Formula & System & Method & Dipole moment at a separation of 2 Å [D] \\
\hline
two-atom system of uncharged Si and Au in free space & lowest electronic state found, positive if the Au end is positive & scalar-relativistic r²SCAN & 0.55 \\